DFT results

At the sX-LDA level, C₁₄H₁₂N₂O₄ (P1̄) (remark: doubtful) shows a hole mass (harmonic mean over directions) of 3.676 m_e.
According to r2SCAN+rVV10, Mo4Se2TeS5 (Cm) has a shear modulus (Hill average) of 27.84 GPa, a Young's modulus (Hill average) of 68.78 GPa and a Poisson's ratio (Hill average) of 0.235.
At the HSE06+D3 level, C₆H₁₀O₆ (C2) (P = 2 GPa) (remark: doubtful) shows a hole mass (harmonic mean over directions) of 2.432 m_e.
At the SCAN level, SnMgS₂ (I4̄2d) shows a hole mass (harmonic mean over directions) of 0.734 m_e.
At the vdW-DF2 level, Rb2SiH6 (Fm-3m) (-1% biaxial strain in the (111) plane) shows a mean electron mass of 0.44 electron masses.
According to PET-OMat-S (machine-learned potential), LaNiSb (P6₃/mmc) has an energy of formation of -0.88 eV per atom.
According to vdW-DF, In₅AlP₆ (Pm) has a mean electron mass of 0.09 electron masses.
At the PBEsol level, Hg₃Zn₃Se₄Te₂ (P3m1) shows a volume of 27.3 Å³ per atom.
According to HSE06, MgZr₄In₅ (P4/mmm) (remark: doubtful: it includes the strain energy of another functional's geometry) has an energy of formation of -0.34 eV per atom.
According to GLLB-SC, Hf2PtSe6 (R-3) has a mean electron mass of 0.62 electron masses.
According to r2SCAN+SOC, CaAl2Sb (P4/mmm) (on the lattice of CaIn2Sb) has a density of states within about 0.2 eV of the Fermi level of 0.444 states/eV per atom.
As measured, InAgSe2 (I-42d) has a formation enthalpy of -241.8 kJ/mol. According to PBEsol, InAgSe₂ (P4̄2₁m) has an energy of formation of -0.28 eV per atom.